Mn22CoB6 (C2) by r²SCAN → formation energy -0.2 eV/atom
orthorhombic Cu2Ni2O5 (Pna2_1, orthorhombic) by r2SCAN+U → formation energy -0.9 eV/atom
triclinic Zn4HfN4 (P1, triclinic) by r²SCAN → formation energy -0.5 eV/atom
triclinic V2OS3 (P-1, triclinic) by r2SCAN+rVV10 → formation energy -1.4 eV/atom